Calculated properties

Within PBEsol, MnP-type platinum monogermanide (space group Pnma, #62) (-1.5% biaxial strain in the (100) plane) is found to have a density of states within about 0.2 eV of the Fermi level of 0.235 states/eV per atom, an energy relative to the unstrained cell of 4.588 meV/atom and a mean in-plane stress, positive in tension of -3.171 GPa. Ca3Cd2Sb4 (space group C2/m) was studied in HSE06, where its density of states within about 0.2 eV of the Fermi level equals 0.105 states/eV per atom.